We ran r2SCAN on a (001)-oriented NaReF6 surface in Fm-3m (8.4 Å thick layer) and found that its spin polarisation near the Fermi level is 100 % and its largest spin moment on one atom is 1.093 μB. We ran r2SCAN on a V_{Nb}^× center in HfNb2TiO8 in C2 (36-atom supercell) (remark: doubtful) and found that its spin polarisation near the Fermi level is 5.69 % and its net spin moment of the cell is 0.493 μB. When an Al_{Si} center in Ni7Si in Fm-3m (sublattice concentration 1/4) is calculated with rVV10 (remark: doubtful: the average over energy may be far from the value at the Fermi level itself, and can even change the other way), the spin polarisation near the Fermi level is -39.20 %. When a (110)-oriented Sc5Co4Sn surface in P4/mmm (6.5 Å thick layer) is calculated with PBEsol (remark: doubtful), the spin polarisation near the Fermi level is -23.16 % and the largest spin moment on one atom is 0.414 μB. We ran r2SCAN on an Ir_{Pt} center in cubic Laves phase EuPt2 (sublattice concentration 1/16) and found that its spin polarisation near the Fermi level is 78.89 %, its net spin moment of the cell is 56.04 μB and its largest spin moment on one atom is 6.900 μB. We ran N12 on a Cu_{Al}^× center in CuAl2O4 (copper aluminate) in Fd-3m (28-atom supercell) and found that its spin polarisation near the Fermi level is -39.20 %, its net spin moment of the cell is 2.135 μB and its largest spin moment on one atom is 0.504 μB. We ran r2SCAN on Heusler Co2FeSi (remark: doubtful) and found that its spin polarisation near the Fermi level is -11.03 %. We ran v2-sregTM on Ca4RuO6 in R-3c and found that its spin polarisation near the Fermi level is -92.55 % and its largest spin moment on one atom is 1.416 μB. When a (11-20)-oriented Co2NiCu surface in P3m1 (3.7 Å thick layer) is calculated with r2SCAN (remark: doubtful), the spin polarisation near the Fermi level is -59.60 %. When a (0001) slab of Co2Se3 (cobalt sesquiselenide) (thickness ≈ 10 Å, Mn substituted for the outermost Co) is calculated with r2SCAN, the spin polarisation near the Fermi level is 66.78 %. When a Cr_{Pt} center in PtCu3 in Pm-3m (sublattice concentration 1/8) is calculated with PBEsol, the spin polarisation near the Fermi level is 8.60 %, the net spin moment of the cell is 4.383 μB and the largest spin moment on one atom is 3.291 μB. When Y substituting for Eu in EuMg2Sb2 in P-3m1 (1 in 6) is calculated with PBEsol, the spin polarisation near the Fermi level is 87.74 %, the net spin moment of the cell is 35.38 μB and the largest spin moment on one atom is 6.851 μB.